{"formula": "2H-WSe2", "sg": "P6_3/mmc, #194", "case": "Nb_{W}-O_{Se} associate, 2H polytype, at the measured lattice, charge -1, atom: Nb with 1 O at 2.11 Å and 5 Se at 2.56 to 2.58 Å, part of the defect", "xc": "r2SCAN ΔSCF", "remark": "such values missed their lab check, which had only other elements", "Nb 3d core-level shift with respect to Nb_W in the -1 charge state [eV]": 0.27, "initial-state Nb 3d binding-energy shift with respect to the Nb_W defect with charge -1 [eV]": 0.26, "final-state screening term in ΔE_B(Nb 3d) relative to Nb_W(q = -1) [eV]": 0.01}